DFT results

Crystal, Space group, Case, Theory, Change in net spin moment caused by a single vacancy [μB]
CaSnSiO₅, C2/c, neutral oxygen vacancy, DFT-r2SCAN, 0.00
LaCuSe₂, P3m1, neutral selenium vacancy, DFT-r2SCAN, 0.00
NaSrBi₂O₆, Pmc2₁, neutral oxygen vacancy, DFT-PBEsol, 0.00
Sr2MnNbO6, I4/m, neutral O vacancy, DFT-r2SCAN, 0.24
Tl₂PdCl₄, P4/mmm, neutral chlorine vacancy, r2SCAN+rVV10, 1
CaSn(BO₃)₂, R-3, neutral oxygen vacancy, DFT-r2SCAN, 0.00
KCdAs, P4/nmm, neutral cadmium vacancy, DFT-r2SCAN, 0.00
CaFeO3, Imma, neutral O vacancy, DFT-r2SCAN, 1.64
KCaBi₂O₆, Pmc2₁, neutral oxygen vacancy, DFT-PBEsol, 0.00
Zr₂Sn₂S₇, R-3m, neutral sulfur vacancy, r2SCAN+rVV10, 0.00
double perovskite Ca₂GaTaO₆, -, neutral oxygen vacancy, DFT-r2SCAN, 0.00
Mn₂FeNbO₆, R3, neutral oxygen vacancy, r2SCAN+U, 2
Ruddlesden-Popper Sr₂MnO₄, -, neutral oxygen vacancy, r2SCAN+U, 0.00
Ba₁₆Mn₁₆O₄₁, C2/m, neutral oxygen vacancy, r2SCAN+U, 2
Cs2InAlO4, I-4, neutral In vacancy, DFT-r2SCAN, 1
příbramite (CuSbSe2), Pnma, neutral Se vacancy, r2SCAN+rVV10, 0.00
2H-barium nickel trioxide, -, neutral oxygen vacancy, r2SCAN+U, 0.00
BaTa₂O₃(AsO₄)₂, R-3c, neutral oxygen vacancy, DFT-PBEsol, 0.00
BaGd₂NiO₅, Immm, neutral oxygen vacancy, r2SCAN+U, 0.00
ScAl(BO₃)₂, R-3, neutral oxygen vacancy, DFT-r2SCAN, 0.00